With PBEsol, we obtain for orthorhombic Al7Ti12Si17 [Amm2, orthorhombic] a bulk modulus B of 134 GPa.